DFT results

Ba7CaPb16 [Pm]
functional: PET-MAD-S 1.6 (machine-learned potential)
transverse speed of sound in a polycrystal: 1.220 km/s
elastic Debye temperature: 121.0 K